Computed values

r2SCAN+D3(BJ)-ATM gives V substituting for Ca in titanite-type CaGe2O5 (space group C2/c) (1 in 4) a total spin magnetic moment of the cell of 3 μB and a largest local magnetic moment (spin contribution) of 2.371 μB.
AK13 gives MnCd7As16 (space group C2) (far pair) a total spin magnetic moment of the cell of 10 μB and a largest local magnetic moment (spin contribution) of 4.475 μB.
r2SCAN+rVV10 predicts that Li substituting for Ge in MgLa2GeO6 (space group R-3) (1 in 4) has a total spin magnetic moment of the cell of 3 μB and a largest local magnetic moment (spin contribution) of 0.379 μB.
r2SCAN predicts that indium on the germanium site ($\mathrm{In_{Ge}}$) in post-perovskite MgGeO$_{3}$ (25% In-doped) has a total spin magnetic moment of the cell of 1 μB and a largest local magnetic moment (spin contribution) of 0.214 μB.
r2SCAN gives N substituting for O (site 4 of 4) in NaFeSO4F (space group P-1) (1 in 16) (remark: doubtful: the moment doesn't fit the electron count, so bands are partly filled on this k-mesh) a total spin magnetic moment of the cell of 0.506 μB and a largest local magnetic moment (spin contribution) of 3.767 μB.
PBEsol gives a neutral phosphorus interstitial ($\mathrm{P_{i}}$) in In$_{3}$AlPSb$_{3}$ (space group #25) (calculated in a cell of 32 atoms) (remark: doubtful) a total spin magnetic moment of the cell of 0.333 μB and a largest local magnetic moment (spin contribution) of 0.067 μB.
LDA gives a neutral missing zinc atom ($\mathrm{V_{Zn}}$) (site 2 of 2) in Mg$_{3}$CdZn$_{2}$S$_{6}$ (space group #160) (calculated in a cell of 48 atoms) (remark: doubtful) a total spin magnetic moment of the cell of 0.222 μB and a largest local magnetic moment (spin contribution) of 0.060 μB.
r2SCAN+rVV10 gives a neutral missing selenium atom ($\mathrm{V_{Se}}$) (next to 1 Al, 2 Cr and 1 Zn) in Zn$_{2}$Cr$_{3}$AlSe$_{8}$ (space group #166) (calculated in a cell of 28 atoms) a total spin magnetic moment of the cell of 19.93 μB and a largest local magnetic moment (spin contribution) of 3.445 μB.
r2SCAN gives phosphorus on the sulfur site ($\mathrm{P_{S}}$) (site 5 of 5) in Sr$_{2}$B$_{2}$S$_{5}$ (space group #1) (1 out of 20) a total spin magnetic moment of the cell of 1 μB and a largest local magnetic moment (spin contribution) of 0.256 μB.
r2SCAN+rVV10 predicts that lead on the antimony site ($\mathrm{Pb_{Sb}}$) in a sheet of CoSb$_{2}$O$_{3}$Br$_{2}$ (25% Pb-doped) (remark: not the ground state) has a total spin magnetic moment of the cell of 7 μB and a largest local magnetic moment (spin contribution) of 2.772 μB.
r2SCAN predicts that a neutral missing phosphorus atom ($\mathrm{V_{P}}$) (site 1 of 3) in In$_{2}$PSb (space group #6) (calculated in a cell of 24 atoms) (remark: doubtful) has a total spin magnetic moment of the cell of 0.319 μB and a largest local magnetic moment (spin contribution) of 0.028 μB.
PBEsol predicts that niobium on the nickel site ($\mathrm{Nb_{Ni}}$) in NiO (space group #166) (1 out of 26) (remark: doubtful: the moment doesn't fit the electron count, so bands are partly filled on this k-mesh) has a total spin magnetic moment of the cell of 1.703 μB and a largest local magnetic moment (spin contribution) of 1.288 μB.
PBEsol gives Ga substituting for Zn (site 2 of 3) in Cd3Zn3Se5Te (space group P3m1) (1 in 12) (remark: doubtful: the moment doesn't fit the electron count, so bands are partly filled on this k-mesh) a total spin magnetic moment of the cell of 0.556 μB and a largest local magnetic moment (spin contribution) of 0.123 μB.
r2SCAN predicts that a substitutional vanadium dopant in Si (space group #206) (1 out of 64) (remark: doubtful: the moment doesn't fit the electron count, so bands are partly filled on this k-mesh) has a total spin magnetic moment of the cell of 2.5 μB and a largest local magnetic moment (spin contribution) of 2.022 μB.
r2SCAN gives a neutral Zn vacancy (site 3 of 3) in KNaZn3O4 (space group Cm) (27-atom cell) a total spin magnetic moment of the cell of 2 μB and a largest local magnetic moment (spin contribution) of 0.699 μB.
r2SCAN predicts that bismuth on the cadmium site ($\mathrm{Bi_{Cd}}$) (site 1 of 2) in MgCd$_{3}$Te$_{4}$ (space group #38) (16.7% Bi-doped) has a total spin magnetic moment of the cell of 0.938 μB and a largest local magnetic moment (spin contribution) of 0.356 μB.